Computed values

With HSE06 on r2SCAN geometries, we obtain for a Ga atom (bonded to 4 O; 3.87 Å from the defect) at interstitial H (charge -1; as a hydroxyl; nearest metals Zn at 2.3 Å, Ga at 2.3 Å, In at 2.6 Å, In at 2.8 Å and In at 2.8 Å) in InGaZnO4 in a low-density amorphous state at 4.75 g/cm³ (remark: such values missed their lab check; a learned potential made the glass; it may ionize in a larger cell; metals trap two of the electrons, and in HSE06 such forms are almost never as stable as charge +1; includes a lasting rearrangement of the glass) a ⁷¹Ga quadrupolar coupling constant C_Q of 23.1 MHz. Calculations on layered hexagonal Ga0.75Sc0.25N alloyed with La (8.33% of the cation sublattice), flat layers imposed (unstressed, disorder represented by a single Ga32Sc12La4N48 quasirandom cell) with PBEsol (remark: not checked against measurements) yield an energy above the wurtzite phase of 229.4 meV per formula unit. With rev-vdW-DF2, we obtain for the surface reaction CFO_ads → CF_ads + O_ads on single-crystal W(110) (remark: not checked against measurements) a reaction energy with each species adsorbed separately of -1.73 eV. Calculations on perovskite SrTiO3 with 1 Zr for Ti in 4 formula units ((111) film at 0% biaxial strain, space group P1, pseudocubic axes a ≤ b ≤ c) with PBEsol on r2SCAN+rVV10 geometries (remark: not checked against measurements; for one orientation of the dopants) yield an average a-axis dynamical effective charge of titanium of 6.65 e, a mean Born effective charge Z*bb of Ti of 6.66 e, an average dynamical effective charge of titanium in the c direction of 6.27 e, an average a-axis dynamical effective charge of oxygen of -3.04 e, a mean Born effective charge Z*bb of O of -3.04 e and an average dynamical effective charge of oxygen in the c direction of -2.98 e. Calculations on a two-atom system of uncharged Pd and Cs in free space (lowest state found, a positive value means Cs is the positive end of the dipole) with scalar-relativistic r2SCAN yield an electric dipole moment μ(r = 1.4 Å) of 3.65 D, an electric dipole moment μ(r = 1.5 Å) of 4.03 D, an electric dipole moment μ(r = 1.6 Å) of 4.44 D, an electric dipole moment μ(r = 1.8 Å) of 5.21 D, an electric dipole moment μ(r = 2 Å) of 5.83 D and an electric dipole moment μ(r = 2.2 Å) of 6.27 D. Calculations on a Cl atom (in Cl4Ta; bonded to Ta; accepting an H bond from O) of the adsorbed product of the step O-H* + TaCl5 → O-TaCl4* + HCl on hydroxylated (001) surface of monoclinic HfO2 with 7.6 bridging OH groups per nm² (θ = 0.95 nm⁻²) with HSE06 ΔSCF on r2SCAN+rVV10 geometries (remark: not checked against measurements; the product may have lower forms) yield a Cl 2p3/2 CLS w.r.t. site-averaged Ta-bound Cl in TaCl5(g) of -2.73 eV. Calculations on the reaction Ti(OCH3)2* + CH3OH(g) → Ti(OCH3)3* + H* (on O) at a top Ti atom (originally bonded to 5 O) on clean anatase TiO2(101) (1.55 nm² supercell) with r2SCAN+rVV10 (remark: not checked against measurements; a state may be metastable; the last uptake includes an O atom's return to its site) yield an energy of reaction for ligand uptake of -0.47 eV. Calculations on a Zn atom (neighbours O at 1.94, 2.04, 2.07, 2.11 and 2.24 Å; nearest metal Zn at 2.78 Å) in In-Ga-Zn oxide (amorphous, 2:1:2 metal atomic ratio) (no defects, quench #3) with LAK ΔSCF on r2SCAN geometries (remark: not checked against measurements; a learned potential made the glass) yield an EB(Zn 2p) − ⟨EB(Zn 2p, defect-free film)⟩ of -0.09 eV. Calculations on hcp Ru Σ7 (21-30)[0001] symmetrical tilt grain boundary with In impurity (solute replacing Ru at 2.3 Å from the GB plane, coverage of 1 atom per 0.61 nm²) with r2SCAN (remark: this method missed its lab check) yield a segregation energy relative to a substitutional site in bulk Ru (negative = favorable segregation) of -0.85 eV. Calculations on a rhodium-for-silicon substitution in zinc blende silicon carbide (charge state +1, free-carrier scattering neglected, defect concentration 1 × 10²⁰ cm⁻³) with r2SCAN + T-matrix and Boltzmann transport (remark: this method missed its lab check on dopants that give free carriers; the defect's scattering is probably a little low; may not be converged in the phonon mesh) yield a phonon thermal conductivity kph at 300 K for a Casimir length of 20 nm of 30.3 W/m·K, a phonon thermal conductivity kph at 300 K for a Casimir length of 100 nm of 66.5 W/m·K and a phonon thermal conductivity kph at 300 K for a Casimir length of 1000 nm of 107 W/m·K. Calculations on SiH2Cl2 adsorbed on bare monoclinic ZrO2(-111) (coverage 0.75 per nm², reacted: split into SiH2Cl (on O and Zr) and Cl (on Zr), 1 Si-Cl bond opened) with RPBE-D3//r2SCAN+rVV10 (remark: not checked against measurements; other products may be lower) yield an adsorption energy of the reacted state relative to the gas-phase molecule (negative if exothermic) of -2.04 eV. With ωB97M-V//ωB97X-D3(BJ), we obtain for the gas-phase reaction CoCp2 + SiH(NH2)3 → CoHCp + Si(NH2)3(cyclo[CHCHCHCHCH]) (second reactant: a molecular model of a hydride on nitride; surface modeled: silicon nitride) (remark: another of the model's groups binds in the highest saddle, which may lie too low) a Eckart tunneling factor at the highest transition state (100 °C, quartet path) of 1, a Eckart tunneling factor at the highest transition state (200 °C, quartet path) of 1, a Eckart tunneling factor at the highest transition state (300 °C, quartet path) of 1 and a Eckart tunneling factor at the highest transition state (400 °C, quartet path) of 1. With r2SCAN+rVV10//rev-vdW-DF2, we obtain for the elementary step SiCl2I* + * → SiCl2* + I* on tetragonal WSi2(112) with Si termination (remark: the same calculation in rev-vdW-DF2 missed its lab check; the saddle has no imaginary mode on a rigid slab; the surface itself rearranges) an intrinsic activation energy of the surface step, from the adsorbed reactant of 0.13 eV. With optB88-vdW//rev-vdW-DF2, we obtain for the reaction Rh(cod)(Cp)* + O* → Rh(cod)* + cyclo[CH(O)CHCHCHCH]* on Rh(111) (cod: 1,5-cyclooctadiene) (remark: the same calculation in rev-vdW-DF2 missed its lab check; only an estimate, as no saddle converged) an activation energy Ea (reference: reactants adsorbed separately) of 0.97 eV. Calculations on gaseous SiFCl (name: chlorofluorosilylene) with binary-encounter-Bethe (BEB) theory on Hartree-Fock orbitals with an ωB97M-V threshold (remark: not checked against measurements) yield an electron-impact total ionization cross section (TICS) at 12 eV of 0.225 Å², an electron-impact total ionization cross section (TICS) at 15 eV of 0.944 Å², an electron-impact total ionization cross section (TICS) at 20 eV of 2.41 Å², an electron-impact total ionization cross section (TICS) at 30 eV of 4.60 Å², an electron-impact total ionization cross section (TICS) at 50 eV of 6.39 Å² and an electron-impact total ionization cross section (TICS) at 70 eV of 6.78 Å². With ωB97M-V/SMD//B3LYP-D4, we obtain for the oxidation in water of the germanium–hydrogen bond of GeH(GeH3)2-H, a cluster representing germanium, by H2O2 (oxidation by a one-step mechanism, 1 mol dm⁻³ etchant, 4 explicit water molecules added) (remark: this method missed its lab check; probably too high, as this functional overestimates saddles with a long O-O bond) a G(TS) − G(separated reactants) at 25 °C for the step that forms Ge–O and H–O, breaks Ge–H and O–O and transfers 3 H of 157.9 kJ mol⁻¹. Calculations on the gas-phase formation of Zr(NH2NH)Cl3 and HCl from ZrCl4 and N2H4 by protonolysis with r2SCAN-D4//ωB97X-D3(BJ) (remark: the same calculation in ωB97M-V missed its lab check on activation energies; the saddle lies below the separated products) yield a singlet TS enthalpy relative to isolated reactants (T = 298 K) of 16.0 kJ mol⁻¹. Calculations on the gas-phase reaction GeMe2(NMe2)2 → GeMe2(NMe2) + NMe2 with a collision-limit estimate on PBE0-D3(BJ) (remark: not checked against measurements) yield a maximum possible log10 k∞ at 200 °C, k∞ in s⁻¹ of -11.7, a maximum possible log10 k∞ at 300 °C, k∞ in s⁻¹ of -6.1 and a maximum possible log10 k∞ at 400 °C, k∞ in s⁻¹ of -2.2. Calculations on a two-atom system of uncharged Ni and Ru in free space (lowest electronic state found, unrestricted calculation) with scalar-relativistic LDA (remark: unlike r2SCAN's) yield a net number of unpaired electrons at 1.6 Å of 2. With scalar-relativistic r2SCAN, we obtain for an isolated pair of neutral V and Ge atoms (lowest electronic state found) a highest occupied molecular orbital energy at a separation of 2 Å of -4.47 eV and a highest occupied molecular orbital energy at a separation of 2.2 Å of -4.41 eV. With HSE06 on r2SCAN geometries, we obtain for 4H-SiC:Al (P63mc, [Al] = 1.0×10²¹ cm⁻³, 2.08% of C sites) (neutral impurity under periodic boundary conditions, hexagonal-layer site surrounded by 4 Si, site-symmetry group 3m, cell held at the undoped r2SCAN lattice, without spin-orbit coupling) (remark: not checked against measurements; another form is close in energy, and other methods may prefer it) a net magnetic moment per dopant of 1 Bohr magnetons, a magnetisation projected onto the Al atom of 0.14 Bohr magnetons and a moment carried by the atoms neighbouring aluminum of 0.20 Bohr magnetons. Calculations on the gas-phase dissociation Si(iBu)F3 → SiF3 + iBu with B2GP-PLYP-D3(BJ)//ωB97X-D3(BJ) (remark: not checked against measurements) yield a D_0 of 4.14 eV. With rev-vdW-DF2, we obtain for CHCHCHC on Al-terminated RuAl(100) a shortest C–Al bond length between adsorbate and surface of 1.94 Å, a shortest C–Ru bond length between adsorbate and surface of 2.28 Å, a longest intra-adsorbate C-C bond length of 1.45 Å and a C–H bond distance in the adsorbate of 1.10 Å. With PBEsol, we obtain for the band of the wag of NH2 bonded to Ga (mixed with the torsion of NH3 bonded to Ga; the 2nd highest in wavenumber of 3 such; 3 modes per cell) on GaN(0001) slab with its topmost Ga atoms present as 75% Ga–NH2 and 25% Ga–NH3 (1.0 nm² surface cell) (remark: not checked against measurements; the slab has an unscreened polarization field) an IIR per cell (E ⊥ surface) of 6.5 km/mol. Calculations on the oxidation of the Si-Si bond in the silicon cluster model Si(OH)3-SiH3 by aqueous H2O2/HCl (1 mol dm⁻³ preassociated etchant, 3 further water molecules treated explicitly, oxidation in more than one elementary step) with ωB97M-V/SMD//B3LYP-D4 (remark: this method missed its lab check) yield a ΔG of the product complex vs. separated reactants (25 °C) of -542.1 kJ mol⁻¹. With optB86b-vdW on r2SCAN geometries, we obtain for molybdenum mononitride in Pnma, #62 an E_f of -0.6 eV atom⁻¹. Measurements on MoN (phase not stated) find a formation enthalpy of -17 kcal/mol. With HSE06-D3(BJ)//r2SCAN+rVV10, we obtain for the reaction SiH2Cl* → SiHCl* + H* (decomposition of an adsorbed fragment; the group's H moves to a surface Si atom that is bonded to its site, and its Si atom bonds to a surface Si atom that is bonded to its site) at neighbouring atoms of two dimers in one row (Si-SiH2Cl and Si-Cl) on otherwise clean Si(001)-2×1 (2.36 nm² cell) (remark: r2SCAN+rVV10 missed its lab check on barriers; a bare dimer is flat rather than buckled in some state) an activation energy Ea of 0.69 eV and an Ea,rev of 0.85 eV. With HSE06 ΔSCF on r2SCAN+rVV10 geometries, we obtain for a surface O atom (bonded to Si, and to Al of the adsorbate; 0.6 Å below the adsorbate-free surface's top heavy atom; one of 2 alike) beside the adsorbed product of the step O-H* + O-AlMeCl* → (O)2AlCl* + CH4 (earlier: AlMe2Cl monomer binds at O-H and loses Me as CH4) on a-SiO2 with OH coverage of 4.1 nm⁻² (θ = 0.69 nm⁻²) (remark: its lab check passed, but had no case like this; one small patch, and a learned potential made the glass; the surface is metastable, as it has a lower form; the product may have lower forms) an O 1s BE (vs. E_vac of the adsorbate-free surface, one-point calibration to experiment) of 537.09 eV and a binding energy offset of the oxygen 1s photoemission peak from the substrate's own peak of -1.08 eV. With r2SCAN+rVV10, we obtain for the etch step (*Ge)(*Si)SiF2 + HF(g) → (*Si)SiF3 + *GeH (HF breaking the Si-Ge back bond; once the site has reacted with 1 F2) on Si0.5Ge0.5(100) (2×1) reconstruction with one F on each atom of the dimers (site where one silicon atom initially binds F, F, Si and Ge at 1.59, 1.59, 2.34 and 2.38 Å respectively, in-plane cell area 1.22 nm²) (remark: one random arrangement of the alloy) a Si-F distance of the newly formed bond in the product of 1.59 Å and a Ge-H distance of the newly formed bond in the product of 1.53 Å. Calculations on the gas-phase reaction HfCl3(OH) → HfCl3 + OH with a collision-limit estimate on ωB97M-V//PBE0-D3(BJ) (remark: not checked against measurements) yield a maximum possible log10 k∞ at 200 °C, k∞ in s⁻¹ of -43.8, a maximum possible log10 k∞ at 300 °C, k∞ in s⁻¹ of -33.2 and a maximum possible log10 k∞ at 400 °C, k∞ in s⁻¹ of -25.8. Calculations on a titanium-for-gallium substitution in alpha-gallium oxide in R-3c, #167 with HSE06 (remark: a further charge may be stable; this method missed its lab check) yield a max. stable charge state q of 1 e and a lower limit of the stable charge states of 0.00 e. Calculations on TiCl4 adsorbed on the fluorinated α-Al2O3(0001) surface with a bridging F density of 15.3 nm⁻² (non-dissociative adsorption, θ = 0.73 nm⁻²) with r2SCAN+rVV10 yield a surface deformation energy of 0.00 eV, a distortion energy of the adsorbate, E_dist,ads of 0.00 eV, a ΔE_int of the deformed adsorbate and slab of -0.34 eV, a non-local van der Waals contribution to the adsorption energy of -0.27 eV, a ZPE change on adsorption of 0.01 eV and a top harmonic vibrational wavenumber of the adsorbate of 504 cm⁻¹.